* YBiO3 (No. 164): GGA-PBEsol electron effective mass 0.56 m_e
* Pb3MgS4 (No. 123), +2% (001) biaxial strain: HLE16 electron effective mass 0.27 m_e
* CaBi2O6 (No. 162): HLE17 electron effective mass 0.49 m_e
* KAlSiO4 (No. 82), -1.5% biaxial strain in (001), no Poisson relaxation: r²SCAN electron effective mass 0.51 m_e